DFT results

[DFT (r2SCAN)] Cs2K4CdP2Te in No. 166: calculated direct gap E_g^dir = 1.39 eV
[hybrid DFT (HSE06)] MoS4 (molybdenum tetrasulfide) in No. 1: calculated direct gap E_g^dir = 2.17 eV, calculated band gap including spin-orbit coupling = 2.05 eV [experiment: MoS4 (amorphous): optical gap = 1.55 eV (film, S/Mo ratio approximately 4, pulsed laser deposited, Tauc plot)]
[r2SCAN+U] CuCoO2 in P42/mmc: calculated direct gap E_g^dir = 1.33 eV
[DFT (r2SCAN)] MgAl2RuO6 in No. 148: calculated direct gap E_g^dir = 0.57 eV